## Ga₂Te₃ (gallium sesquitelluride) (Imm2)
r2SCAN+rVV10 results
hole effective mass along a: 0.25 m_e
hole effective mass along c: 1.2 m_e
b-axis hole mass mh,b: 3.9 m_e
observed: Ga2Te3 (α, cubic, F-43m): hole mass = 0.23 m_e

## BaCuV₂O₇ (Pnma)
DFT-r2SCAN results
b-axis hole mass mh,b: 13 m_e
hole effective mass along c: 36 m_e

## Li₄Cu₃CrO₈ (R3̄m)
DFT-r2SCAN results
effective mass of holes in the a–b plane: 1.9 m_e

## C₆H₅O₃N (P2₁)
r2SCAN+rVV10 results
hole effective mass along a: 2.1 m_e
b-axis hole mass mh,b: 5.8 m_e

## chalcopyrite lithium indium ditelluride
r2SCAN+rVV10 results
effective mass of holes in the a–b plane: 0.74 m_e
hole effective mass along c: 0.66 m_e

## Ba₁₁Nb₆S₂₈ (P1)
r2SCAN+rVV10 results
hole effective mass at 3° from the normal to the bc plane: 1.4 m_e
m* of holes at 3° from the c-axis: 4.7 m_e
hole effective mass at 4° from the normal to the ac plane: 13 m_e

## InCrO3 (Pnma)
r2SCAN+U results
hole effective mass along c: 2.7 m_e
hole effective mass along a: 3.4 m_e
b-axis hole mass mh,b: 5.2 m_e

## Mg₂PdF₈ (C2/m)
DFT-r2SCAN results
m* of holes at 2° from the c-axis: 4.9 m_e
b-axis hole mass mh,b: 5.0 m_e
hole effective mass at 2° from the normal to the bc plane: 16 m_e

## MnSO₃ (manganous sulfite) (P2₁/c)
r2SCAN+U results
effective hole mass along a direction 18° from the a axis: 17 m_e
b-axis hole mass mh,b: 22 m_e
mh* (18° from c*): 27 m_e

## Sr(OH)I (C2/m)
DFT-r2SCAN results
b-axis hole mass mh,b: 0.51 m_e
effective mass of holes at an angle of 5° to [101̄]: 9.5 m_e
mh* (22° from c*): 23 m_e

## BiAsSe₃ (P2₁/m)
r2SCAN+rVV10 results
mh* (9° from c*): 0.39 m_e
b-axis hole mass mh,b: 0.66 m_e
effective hole mass along a direction 9° from the a axis: 2.3 m_e

## Na₂PbUTe₄ (P2/m)
r2SCAN+rVV10 results
b-axis hole mass mh,b: 0.43 m_e
m*h (∥ [101]): 29 m_e

## C₁₄H₁₁N₅ (P1̄)
r2SCAN+rVV10 results
effective mass of holes at an angle of 24° to [11̄0]: 2.9 m_e
mh* (23° from c*): 6.0 m_e
effective mass of holes at an angle of 12° to [110]: 12 m_e

## Na₂Y₂HfSe₆ (C2/m)
r2SCAN+rVV10 results
b-axis hole mass mh,b: 0.41 m_e
hole effective mass along a: 0.51 m_e
hole effective mass perpendicular to the ab plane: 5.0 m_e

## CaCoO₃ (P1̄)
r2SCAN+U results
effective hole mass along a direction 18 degrees from the crystallographic b axis: 2.9 m_e
mh* (10° from c*): 7.4 m_e
effective hole mass along a direction 15° from the a axis: 9.7 m_e

## CsRbCl₂F₈ (I4̄)
DFT-r2SCAN results
effective mass of holes in the a–b plane: 7.5 m_e
hole effective mass along c: 3.0 m_e